Calculated properties

[r²SCAN] C6Mn21Ta2 (Fmm2, no. 42): mean Bader atomic volume of tantalum = 14.8 Å^3, mean Bader atomic volume of manganese = 10.7 Å^3, mean Bader atomic volume of carbon = 9.6 Å^3
[r²SCAN+rVV10 shifted to the HSE06 gap] Br8Cd3Cs2 (C2/m, no. 12): optical absorption edge at 1 μm⁻¹ (direct transitions only) = 4.38 eV, calculated optical absorption onset relative to Eg = 0.24 eV, optical absorption edge at 10 μm⁻¹ (direct transitions only) = 5.24 eV, α_dir(589 nm) = 0.00 per μm, η_max of an ideal 0.5 μm thick solar cell (direct transitions only) = 0.0 %